With DFT-PBEsol, we obtain for Hf2Ni2GaBi intermetallic [I-42d] a directional harmonic mean hole mass ⟨1/mh*⟩⁻¹ of 0.543 m₀.

Calculations on Y2ZnAl intermetallic [Fm-3m] with SevenNet-0 (machine-learned potential) yield a ΔHf of -0.42 eV per atom.